1. ordered Mg0.25Cd0.75Te (Pmm2), [001]–[010] shear strain: +2.4%: WC computed E_g^dir 1.023 eV
2. WRu2Ag (Cmcm): optB88-vdW (remark: doubtful: it includes the strain energy of another functional's geometry) formation energy per atom 0.35 eV/atom